an NMR calculation (GIPAW in PBEsol, calibrated on measured shifts) gives dolomite CaMg(CO3)2 (R-3) (element: C) a mean shift of ¹³C of 168 ppm.